Ca2LaNbO6 [R3]
functional: DFT-PBEsol
Debye temperature (elastic): 441.1 K

CsCu3SSe [P3m1]
functional: DFT-HSE06
Debye temperature (elastic): 138.9 K

VMoC2 [R3m]
functional: DFT-PBEsol
Debye temperature (elastic): 843.3 K

BeZnS2 [P3m1]
functional: DFT-PBEsol
Debye temperature (elastic): 466.5 K

K3MgCdBiO6 [C2]
functional: HSEsol
Debye temperature (elastic): 413.7 K

Cs2SeCl4Br2 [I4/mmm]
functional: DFT-HSE06
Debye temperature (elastic): 123.3 K

NiP2 [Pnnm]
functional: DFT-PBEsol
Debye temperature (elastic): 581.2 K

CdHg3Sb4As4 [R3m]
functional: PET-OMat-S (machine-learned potential)
remark: doubtful: it relaxed to a cell whose proportions differ from the given one's by over 8%
Debye temperature (elastic): 121.2 K

Ta2WVC4 [Cmmm]
functional: DFT-PBEsol
Debye temperature (elastic): 631.4 K

Ru3Zn2Si [Cmmm]
functional: DFT-PBEsol
Debye temperature (elastic): 423.5 K

La2YAlO6 [R-3]
functional: DFT-PBEsol
Debye temperature (elastic): 407.9 K

Mg2Zn3Se3S2 [Cm]
functional: MACE-MPA-0+D3(BJ) (machine-learned potential)
Debye temperature (elastic): 281.8 K

marcasite FeTe2 [Pnnm], pressure: 4.5 GPa
functional: DFT-r2SCAN
Debye temperature (elastic): 390.1 K

Rb2Sr2AsSb [P4mm]
functional: DFT-PBEsol
Debye temperature (elastic): 139.4 K

NaRhS2 [P-3m1]
functional: DFT-PBEsol
Debye temperature (elastic): 368.2 K

Ca2AuAg [P4/mmm]
functional: BLYP
Debye temperature (elastic): 215.1 K

NaCaCdInBr6 [R3]
functional: DFT-HSE06
Debye temperature (elastic): 146.0 K

Ca2BiSb2 [Immm]
functional: DFT-r2SCAN
Debye temperature (elastic): 194.6 K

AgSn2Te3 [Immm]
functional: DFT (LDA)
Debye temperature (elastic): 202.4 K

Ir [R-3m]
functional: PET-OMAD-S (machine-learned potential)
Debye temperature (elastic): 415.1 K
lab value: Ir (fcc): Debye temperature 420 K (approximate)

EuCa3Zn2 [P4mm]
functional: DFT-PBEsol
Debye temperature (elastic): 235.6 K

K2Li2SeTe [P4mm]
functional: DFT-PBEsol
Debye temperature (elastic): 237.5 K

RbKCaH4 [I4mm]
functional: PBEsol+D3(BJ)
Debye temperature (elastic): 328.0 K

HfZrPdZn [P4mm]
functional: DFT-PBEsol
Debye temperature (elastic): 239.1 K

In3GaPSb3 [Pm]
functional: DFT-PBEsol
Debye temperature (elastic): 214.9 K

Mg2CdZn2O5 [I-4m2]
functional: DFT-PBEsol
Debye temperature (elastic): 386.9 K

SrCa2S3 [P-3m1]
functional: DFT-r2SCAN
Debye temperature (elastic): 414.9 K

CsRbPb2F6 [Pm]
functional: DFT-r2SCAN
Debye temperature (elastic): 114.6 K

Hf2PdCu [P4/mmm]
functional: DFT-PBEsol
Debye temperature (elastic): 225.9 K

In2BAs2Sb [Imm2]
functional: DFT-PBEsol
Debye temperature (elastic): 283.4 K

CdNbIr2 [P4/mmm]
functional: BEEF-vdW
Debye temperature (elastic): 272.9 K

CuAg [P-6m2]
functional: DFT (LDA)
Debye temperature (elastic): 290.9 K